DFT results

Task: estimate the DFT-r2SCAN result for Cu self-diffusion along the coincidence interface of Cu(111) with Al-terminated α-Al2O3(0001) (13:4 surface unit cells, twist angle 13.9°, in-plane strain in Al2O3 of -4.2% and -4.2%) (remark: this method missed its lab check; an idealized interface; metastable, as the host can rebuild around the defect; the cell's two interfaces act on each other across the thin layer).
Answer: Cu self-interstitial formation energy 0.60 eV